Sr2GaAl2Ge (space group Pmm2) by PBEsol => volume 25.6 Å³ per atom
La2 Lu1 O6 Y1 (space group P3m1), [0001] axis strained uniaxially by +0.5% by HSE06@PBE => calculated smallest direct gap 6.095 eV
Fe2Co2PtNi (space group Amm2), -1.2% biaxial strain in the (010) plane by PBEsol => longest distance from Fe to its first shell of neighbours 2.577 Å, strain normal to the (010) plane 1.407 %
Mo1 Nb1 Si8 Ti2 (space group Pmm2) by PET-OMat-S (machine-learned potential) (remark: without LO-TO splitting) => top optical phonon 445 cm⁻¹